Calculations on a surface Hf atom (bonded to 3 O and 3 F, and to Br of the adsorbate; 2.7 Å below the adsorbate-free surface's top heavy atom) beside intact adsorbed HBr on amorphous HfO₂ surface at a coverage of 6.7 F atoms per nm² (coverage 0.84 per nm²) with r2SCAN ΔSCF on r2SCAN+rVV10 geometries (remark: its lab check passed, but had no case like this; one small patch, and a learned potential made the glass; the surface is metastable, as it has a lower form; at best metastable, as a reacted form is lower; a bond of the surface opens; less sure for a transition metal in a compound) yield a core-level Hf 4f7/2 binding-energy shift (relative to the substrate's own line) of 0.69 eV, an initial-state part of the Hf 4f7/2 shift (relative to the substrate's own line) of 0.54 eV and a final-state (screening) part of the Hf 4f7/2 shift (relative to the substrate's own line) of 0.15 eV.